Calculated properties

When a nearest-neighbor F_O–Ga_Al pair in θ-Al2O3 (charge 0, spin 1/2, on the Al site with 4 O at a mean 1.77 Å and the O site with 3 Al at a mean 1.83 Å, about Cs symmetry, nucleus: O with 1 Ga at 1.89 Å and 3 Al at 1.89 to 1.92 Å, 1.89 Å from the atom with the most spin) is calculated with DD-PBE0 on HSE06 geometries (remark: this charge is never the stable one), the isotropic ¹⁷O HFCC is -132 MHz, the axial component of the ¹⁷O hyperfine tensor, (A∥ − A_iso)/2 is -14.4 MHz, the ¹⁷O C_Q is -0.86 MHz and the N↑ − N↓ in the atom's Voronoi cell is 0.093 electrons.
When the reaction Sc(N(CH3)2)2* → Sc(N(CH3)2)* + N(CH3)2* on Sc/Si-terminated ScSi(010) (axes c < a < b) is calculated with rev-vdW-DF2 (remark: this method puts whole depositions too far uphill), the reaction energy relative to isolated adsorbed species, without coadsorbate interactions is 0.96 eV.
When the gas-phase protolysis Sn(CH3)2(OH)2 + H2O → Sn(CH3)(OH)3 + CH4 is calculated with PW6B95-D3(BJ)//ωB97X-D3(BJ), the enthalpy change from reactants to products at 298 K is -49.5 kJ/mol.
We ran r²SCAN on RhSi in P213 (B20 structure, in shear on (001) along [010], other stresses relaxed) and found that its interatomic distance of the Rh-Rh neighbours stretched most by the load at 14% strain in shear is 3.164 Å, its interatomic distance of the Rh-Rh neighbours stretched most by the load at 15.7% strain in shear is 3.220 Å, its interatomic distance of the Rh-Rh neighbours stretched most by the load at 17.5% strain in shear is 3.295 Å and its interatomic distance of the Rh-Rh neighbours stretched most by the load at 21% strain in shear is 3.512 Å.
When a nearest-neighbor Au_Si–Te_Si pair in Si (ground-state structure at each charge state q) is calculated with HSE (remark: the spin is unsure), the ε(+1/0) − E_VBM at ΔV/V = -1.5% (hydrostatic) is 0.483 eV, the ε(+1/0) − E_VBM at ΔV/V = +1.5% (hydrostatic) is 0.477 eV, the (+1/0) transition level above the valence band maximum under -2% biaxial (001) in-plane strain, for the lowest-energy orientation is 0.493 eV, the (+1/0) transition level above the valence band maximum under +2% biaxial (001) in-plane strain, for the lowest-energy orientation is 0.407 eV and the defect level E(+1/0) − E_v in the most stable orientation, uniaxially stressed along [110] to +1% strain is 0.471 eV.
When the bond-cleaving attack of HF, accompanied by HCl, on the Si–N bond of the Si3N4 cluster model Si(NHSiH3)F2-NHSiH3 in water (3 extra explicit H2O, [preassociated etchant] = 1 M, associative mechanism) is calculated with ωB97M-V/SMD//B3LYP-D4 (remark: this method missed its lab check; the change with temperature is unreliable; ωB97M-V's Si-N barriers are far below those from measured etch rates), the Δ‡G at 80 °C (greatest increase from the reactants or any preceding local minimum) is 55.9 kJ/mol and the log10 of the pseudo-first-order Eyring rate constant per bond in s⁻¹ at 80 °C and 1 mol/L preassociated etchant is 4.6.
When substitutional vanadium on the Ga site in monoclinic Ga2O3 (charge 0, spin 1, on the Ga site with 6 O at a mean 2.00 Å, about Cs symmetry, nucleus: Ga with 6 O at 1.94 to 2.08 Å, 3.05 Å from the atom with the most spin, mean of 2 alike) is calculated with HSE (remark: the isotropic part lacks core polarization), the ⁶⁹Ga principal hyperfine coupling constant (smallest in magnitude) is 41.4 MHz, the intermediate-magnitude principal value of the ⁶⁹Ga hyperfine tensor is 41.5 MHz and the gallium-69 hyperfine parameter along the principal axis of strongest coupling is 44.4 MHz.
When a nearest-neighbor Al_La–Y_La pair in A-La2O3 (spin-1/2 center with charge -1, near-Cs symmetry) is calculated with DD-PBE0 on HSE06 geometries, the net spin magnetization summed over all Al sites is 0.00 electrons, the net spin magnetization summed over all La sites is 0.43 electrons, the net spin magnetization summed over all O sites is 0.46 electrons and the net spin magnetization summed over all Y sites is 0.11 electrons.
When an O atom (of a hydroxyl; neighbours Zn at 2.01 Å (which has 4 O), Zn at 2.01 Å (5 O), Zn at 2.04 Å (4 O); H at 0.971 Å; 0.97 Å from the defect) at interstitial H (charge +1; as a hydroxyl; nearest metals Zn at 2.2 Å, Zn at 2.3 Å, Zn at 2.5 Å, Zn at 2.7 Å and Zn at 2.7 Å) in amorphous indium-zinc oxide (1:3 In:Zn) is calculated with r2SCAN ΔSCF (remark: a learned potential made the glass; without the cell's charged background, about 0.2 eV higher per unit of positive charge), the O 1s XPS binding energy shift vs. the mean over O atoms in the defect-free film is 1.73 eV.
We ran rev-vdW-DF2 on H elimination from the cod ligand, Cu(hfac)(cod)* → Cu(cyclo[CCH2CH2CHCHCH2CH2CH])(hfac)* + H*, on Al-terminated θ-CuAl2(001) at a C2H5 precoverage of 3.8 nm⁻² (1.83 nm² cell, cod: 1,5-cyclooctadiene, hfac: hexafluoroacetylacetonate) (remark: this method missed its lab check on clean surfaces' barriers; the layer rearranges into a higher form than its reference, and a lower one may exist; an adsorbed state may be short-lived; it may split as it lands; the barrier may be too high, as the path starts above the reactants' lowest state; the surface itself rearranges) and found that its activation energy from the adsorbed reactant is 1.32 eV.
We ran ωB97M-V/SMD//B3LYP-D4 on the second transition state in the aqueous cleavage of the Si-O bond of Si-OH at a corner of the cube Si8O12, whose other corners bear H (a cluster model of SiO2) by acid hydrolysis with H3O⁺ (3 further explicit waters, etchant at 1 mol/L, associative path; at this point: Si-O breaks and 2 H transfers) and found that its WBI of the Si–O bond to the leaving group is 0.21, its intrinsic atomic orbital (IAO) charge on the Si center is 1.93 e and its partial charge on the leaving oxygen from intrinsic atomic orbital analysis is -0.73 e.
We ran r2SCAN on HSE06 geometries on a nearest-neighbor S_O–Ta_Hf pair in baddeleyite-type HfO2 (charge -1, spin 1, on the O site with 3 Hf at a mean 2.08 Å, about C1 symmetry, nucleus: Hf with 7 O at 2.06 to 2.25 Å, 3.32 Å from the atom with the most spin) (remark: hardly checked against measurements for such a metal; the isotropic part lacks core polarization) and found that its A_iso(¹⁷⁷Hf) is 4.22 MHz and its ¹⁷⁷Hf dipolar HFC A_dip (A∥ = A_iso + 2A_dip) is -0.14 MHz.